Compound & Case & Theory & Remark & Lower bound on log10 of the ratio of uptake rates, W(110) to Si3N4, at 400 °C & Lower bound on log10 of the ratio of uptake rates, W(110) to Si3N4, at 550 °C & Orders of magnitude by which uptake on W(110) is faster than on Si3N4 at 400 °C, upper limit & Orders of magnitude by which uptake on W(110) is faster than on Si3N4 at 550 °C, upper limit \\
\hline
W(110) (bare) against a-Si3N4 terminated by NH2 at 4.3 per nm² and NH at 4.3 per nm² & initial uptake of MoCl5 after the inhibitor 1,2,4-triazole (100 Pa; a full layer wherever it stays), precursor at 10 Pa & transition-state theory on optB88-vdW//r2SCAN+rVV10 (no better than guessing on published processes) & r2SCAN+rVV10 missed its lab check on sticking probabilities; first steps on ideal surfaces, not a film's selectivity; one patch of a glass that a learned potential made; the limits are for a further step that takes 1 s or no time; the slab has a lower form; this approach missed its lab check on selectivity; uptake on Si3N4 may be too high; uptake on W(110) may be too high & 12.6 & 11.3 & 16.7 & 14.7 \\